## 3C-SiC (F-43m) with Tl on 3.12% of the C sites (1.5×10²¹ cm⁻³), periodic array of neutral dopants, at the undoped r2SCAN lattice, no spin-orbit coupling
HSE06 on r²SCAN geometries results
remark: not checked against measurements
computed second-lowest majority-spin impurity band in the forbidden gap, mean energy relative to the valence band edge: 1.89 eV
computed lower edge of the second-lowest majority-spin in-gap impurity band relative to the valence band maximum: 1.70 eV
computed top of the second-lowest in-gap impurity band (majority spin) vs. VBM: 2.06 eV
occupancy of the second-lowest majority-spin band of impurity states in the forbidden gap: 100 %
Tl projection of the second majority-spin impurity band up from the bottom of the gap: 30 %
projected weight on the thallium dopant's neighbours of the second-lowest majority-spin impurity band in the band gap: 24 %